Calculated properties

## CaMgAg$_{4}$Se$_{8}$ in I$\bar{4}$, #82
TM results
remark: doubtful: the cell and its end members may not have kept one structure
enthalpy of mixing ΔH$_{mix}$ from the I41/a end members CaAg$_{2}$Se$_{4}$ and MgAg$_{2}$Se$_{4}$: 1.170 meV per atom